DFT results

The reaction Hf(NMe2)4 → HfC8H24N4(H)* (in which the surface's O-H bond parts, with what it took from the surface in brackets; Hf(NMe2)4 = tetrakis(dimethylamido)hafnium) at a full inhibitor layer of butyl(dimethylamino)dimethylsilane (bound by SiMe2(nBu)(NMe2) + H* → SiC6H15* + C2H7N; 2.5 per nm²) on amorphous HfO₂ with 6.7×10¹⁴ OH/cm² (1.19 nm² cell, gas at 10 Pa) was studied in transition-state theory on optB88-vdW//r2SCAN+rVV10 (remark: not checked against measurements; one patch of a glass that a learned potential made; with estimated vibrations), where its activation energy for reaction out of the adsorbed state from the Arrhenius equation at 250 °C equals 1.39 eV, its log10[k(250 °C)/s⁻¹] for the adsorbed precursor state reacting equals -3.5 and its log10(r_fwd / s⁻¹) per site at 250 °C, reverse reaction neglected equals -9.2.
The reaction InCp → In* + C5H5* (InCp = (cyclopentadienyl)indium) at a full inhibitor layer of (dimethylamino)trimethylsilane (bound by SiMe3(NMe2) → SiC5H14N* + ½ H2; 2.0 per nm²) on clean Mo(110) surface (1.54 nm² cell, gas at 10 Pa) was studied in transition-state theory on optB88-vdW//r2SCAN+rVV10 (remark: not checked against measurements; a higher saddle may lie on the way; from a constrained structure, not a true saddle; the inhibitors move aside, over an unknown barrier; the top may be a constrained point on the way into the layer; with estimated vibrations), where its log10(r_net / s⁻¹) per site at 150 °C, competing reactions neglected equals -3.1, its log10(r_net / s⁻¹) per site at 250 °C, competing reactions neglected equals -2.5 and its log10(r_net / s⁻¹) per site at 350 °C, competing reactions neglected equals -2.1.
Within transition-state theory on r2SCAN+rVV10, the reaction N-H* + Al(iBu)3 → N-Al(iBu)2* + isobutane (Al(iBu)3 = triisobutylaluminium) on amorphous Si₃N₄ surface with 4.3 NH₂ nm⁻² and 4.3 NH nm⁻² (2.33 nm² cell, gas at 10 Pa) (remark: this method missed its lab check on sticking probabilities; a lower path may exist; its edge-sharing tetrahedra may be unusually reactive; one patch of a glass that a learned potential made; the slab has a lower form) is found to have an activation energy for reaction out of the adsorbed state from the Arrhenius equation at 250 °C of 1.06 eV, a lg(A/s⁻¹) for the forward reaction of the adsorbed reactant, T = 250 °C of 10.7, a log10[k(250 °C)/s⁻¹] for the adsorbed precursor state reacting of 0.5, a lg(k_rev/s⁻¹), T = 250 °C of -8.2 and a log10 γ (γ = reaction probability per collision) at 250 °C of -1.4.
Within HSE06-D3(BJ)//r2SCAN+rVV10, the reaction O-H* + Hf(NMe2)4 → O-Hf(NMe2)3* + HNMe2 (Hf(NMe2)4 = tetrakis(dimethylamido)hafnium) at a full inhibitor layer of (dimethylamino)trimethylsilane (bound by SiMe3(NMe2) + H* → SiC3H9* + C2H7N; 2.3 per nm²) on hydroxylated rutile SnO₂ (110) slab with 4.7 terminal OH/nm² and 4.7 bridging OH/nm² (1.29 nm² cell) (remark: not checked against measurements; from a constrained structure, not a true saddle; may be too low, as electrons probably enter the slab's coarsely sampled conduction band; sensitive to the slab's thickness) is found to have an energy of the transition state with respect to the separated reactants of 1.79 eV and an activation energy Ea referenced to the adsorbed state of 2.41 eV.
Within transition-state theory on optB88-vdW//r2SCAN+rVV10, H2 adsorbed on amorphous WO3 with 4.1 OH per nm² (a model of tungsten's native oxide), carrying the product of O-H* + Mo(MeCp)(CO)2(NO) → O-Mo(CO)2(NO)* + MeCpH (1.46 nm² cell) (remark: not checked against measurements; includes a rearrangement of the surface; one patch of a glass that a learned potential made; the precursor's own reaction is doubtful) is found to have a log10(k_des/s⁻¹) for molecular desorption at 150 °C of 12.2 and a log10(k_des/s⁻¹) for molecular desorption at 250 °C of 12.8.
H2 adsorbed on a full inhibitor layer of CF3COOH (bound by CF3COOH + OH* → C2O2F3* + H2O; 3.4 per nm²) on amorphous SiO2 with 4.1 OH per nm² (1.45 nm² cell, gas at 10 Pa) was studied in transition-state theory on r2SCAN+rVV10 (remark: this method missed its lab check on layers' densities and losses; one patch of a glass that a learned potential made; the slab has a lower form), where its log10 of the equilibrium fractional coverage by the intact molecule at 250 °C, ignoring reactions equals -7.4.
The reaction Ru(tmm)(CO)3 → C7H5O3Ru* + H* (by C-H scission; Ru(tmm)(CO)3 = tricarbonyl(trimethylenemethane)ruthenium) at a full inhibitor layer of butylamine (bound by BuNH2 → C4H10N* + ½ H2; 2.5 per nm²) on clean Ru(0001) surface (1.57 nm² cell) was studied in r2SCAN+rVV10 (remark: not checked against measurements; the inhibitors move aside, over an unknown barrier), where its reaction energy before product desorption, relative to the separated reactants equals -0.72 eV.
Within rev-vdW-DF2//r2SCAN+rVV10, the reaction HfCl4 → HfCl3* + Cl* on bare tetragonal W₂N(001) (β-Mo₂N structure type) (1.46 nm² cell) (remark: not checked against measurements; a structure isn't fully relaxed; its electronic state is in doubt; the slab has a lower form) is found to have a reaction energy before product desorption, relative to the separated reactants of -3.27 eV.
The reaction [C6H5O3P]H* + MoCl5 → [C6H5O3P]MoCl4* + HCl at a full inhibitor layer of phenylphosphonic acid (bound by PhPO3H2 + OH* → PC6H6O3* + H2O; 3.6 per nm²), less one molecule per cell, on amorphous Al₂O₃ with 7.2×10¹⁴ OH/cm² (1.11 nm² cell) was studied in r2SCAN+rVV10 (remark: an unconfirmed saddle; one patch of a glass that a learned potential made; the reference layer relaxed to a lower form; the slab has a lower form), where its reacting H-Cl distance at the transition state equals 1.42 angstrom, its reacting Mo-O distance at the transition state equals 2.11 angstrom, its reacting O-H distance at the transition state equals 1.44 angstrom and its reacting Mo-Cl distance at the transition state equals 2.56 angstrom.
The reaction LaCp3 → C15H14La* + H* (by C-H scission, with the H going to the surface's N; LaCp3 = tris(cyclopentadienyl)lanthanum) on clean TiN (100) facet (1.16 nm² cell, gas at 10 Pa) was studied in transition-state theory on rev-vdW-DF2//r2SCAN+rVV10 (remark: this method missed its lab check on sticking probabilities; the product can fall back, so it assumes a further step that takes 1 s; with estimated vibrations), where its log10(r_net / s⁻¹) per site at 150 °C, competing reactions neglected equals -10.7, its log10(r_net / s⁻¹) per site at 250 °C, competing reactions neglected equals -11.4, its log10(r_net / s⁻¹) per site at 350 °C, competing reactions neglected equals -11.8 and its log10(r_net / s⁻¹) per site at 450 °C, competing reactions neglected equals -12.1.
The reaction AlHMe2 → AlHMe* + Me* (AlHMe2 = hydridodimethylaluminium) at a full inhibitor layer of aniline (bound by aniline → C6H6N* + ½ H2; 5.4 per nm²) on bare Cu(111) (1.48 nm² cell, gas at 10 Pa) was studied in transition-state theory on r2SCAN+rVV10 (remark: not checked against measurements; an inhibitor lifts off the surface, over an unknown barrier; from a constrained structure, not a true saddle; includes a rearrangement of the surface; other bonds change too; the inhibitors move aside, over an unknown barrier; the product can fall back, so it assumes a further step that takes 1 s; the top may be a constrained point on the way into the layer; with estimated vibrations), where its log10(r_net / s⁻¹) per site at 150 °C, competing reactions neglected equals -4.5, its log10(r_net / s⁻¹) per site at 250 °C, competing reactions neglected equals -5.3 and its log10(r_net / s⁻¹) per site at 350 °C, competing reactions neglected equals -6.3.
Within transition-state theory on r2SCAN+rVV10, the reaction C6H5* + H2 → C6H6 + H* at a full inhibitor layer of C6H6 (bound by C6H6 → C6H5* + ½ H2; 2.7 per nm²) on bare W(110) (1.48 nm² cell, gas at 10 Pa) (remark: this method missed its lab check on layers' densities and losses; a lower path may exist; the saddle may be that of another motion) is found to have an activation energy for reaction out of the adsorbed state from the Arrhenius equation at 250 °C of 0.50 eV, a lg(A/s⁻¹) for the forward reaction of the adsorbed reactant, T = 250 °C of 11.2, a log10[k(250 °C)/s⁻¹] for the adsorbed precursor state reacting of 6.3, a lg(k_rev/s⁻¹), T = 250 °C of -0.7 and a log10 γ (γ = reaction probability per collision) at 250 °C of -12.7.